Simulation summary

Q: What does r2SCAN+rVV10 with HSE06 band edges give for grossite CaAl4O7(110) on orthorhombic Sr2PdO3(001)?
A: The ΔE_v (CaAl4O7 relative to Sr2PdO3) is -1.93 eV and the ΔE_c (CaAl4O7 relative to Sr2PdO3) is 1.92 eV.

Q: What does r2SCAN+rVV10 give for orthorhombic Na2PtO2(001) deposited on cubic ScPtSb(110)?
A: The W_sep is 1.06 J m⁻², the shortest interatomic distance across the interface is 2.15 Å and the interfacial dipole shift is -2.46 eV.

Task: estimate the HSE06+TS (on r2SCAN+rVV10's structures) result for TiTe5 in Cmcm (scheme: MBD-FI, parts: layers).
Answer: interlayer binding energy at the HSE06+TS level 19.1 meV/Å^2

Q: What does r2SCAN+rVV10 give for I4/mmm Ba2ZnN2(001) on Pm-3m BaSnO3(100), fit 2?
A: The W_sep is 2.75 J m⁻², the shortest interatomic distance across the interface is 2.11 Å and the interfacial dipole shift is -2.75 eV.

Q: What does r2SCAN+rVV10 give for anti-ThCr2Si2-type La2BiO2(101) deposited on tetragonal AlInAs2(100) [zincblende (110)]?
A: The shortest interatomic distance across the interface is 1.76 Å and the interfacial dipole shift is -2.47 eV.

Q: What does r2SCAN+rVV10 give for Fd-3m Ca2Ta2O7(110) on P42/nmc ZrO2(001), fit 3?
A: The W_sep is 1.15 J m⁻², the shortest interatomic distance across the interface is 2.01 Å and the interfacial dipole shift is -1.41 eV.

Q: What does r2SCAN+rVV10 with HSE06 band edges give for cubic Si(110) on tetragonal BaTiO3(100)?
A: The ΔE_v (Si relative to BaTiO3) is 2.42 eV and the ΔE_c (Si relative to BaTiO3) is 0.253 eV.

Q: What does r2SCAN+rVV10 with HSE06 band edges give for tetragonal K2PtCl4(111) on cubic Si(100)?
A: The ΔE_v (K2PtCl4 relative to Si) is -2.16 eV and the ΔE_c (K2PtCl4 relative to Si) is -0.205 eV.

Task: estimate the r2SCAN+rVV10 with HSE06 band edges result for wurtz-stannite Cu2CdSiS4(010) on rock-salt NaI(100).
Answer: ΔE_v (Cu2CdSiS4 relative to NaI) 0.549 eV and ΔE_c (Cu2CdSiS4 relative to NaI) -1.56 eV

Task: estimate the r2SCAN+rVV10 result for cubic VH2(111) deposited on antiperovskite Sr3BiN(110) (remark: this method failed a lab check: work of separation).
Answer: W_sep 0.693 J m⁻²

Task: estimate the r2SCAN+rVV10 result for Fm-3m LiI(100) on C2/m Y2Si2O7(110).
Answer: W_sep 0.679 J m⁻², shortest interatomic distance across the interface 1.86 Å and interfacial dipole shift 0.672 eV

Q: What does dielectric-dependent PBE0 give for amorphous Nd0.6Hf0.4O1.7 on 4H-SiC (remark: a learned potential made the glass; 4f levels left out)?
A: The computed insulator band gap is 5.71 eV.

Q: What does r2SCAN+rVV10 with HSE06 band edges give for I4/mcm CsN3(110) on C2/c VS4(11-1)?
A: The ΔE_v (CsN3 relative to VS4) is 0.580 eV and the ΔE_c (CsN3 relative to VS4) is 4.42 eV.

Task: estimate the DFT-r2SCAN result for the Lu/GaAs(100) metal-semiconductor junction.
Answer: interfacial energy -3.01 J m⁻²

Task: estimate the r2SCAN+rVV10 result for orthorhombic BaGeO3(001) deposited on tetragonal Bi2O2Te(112).
Answer: W_sep 0.701 J m⁻², shortest interatomic distance across the interface 2.34 Å and interfacial dipole shift -1.44 eV

Task: estimate the r2SCAN+rVV10 result for orthorhombic BaI2(001) deposited on paraelectric BaAl2O4(10-10), lattice match 2.
Answer: W_sep 0.945 J m⁻², shortest interatomic distance across the interface 2.62 Å and interfacial dipole shift -0.136 eV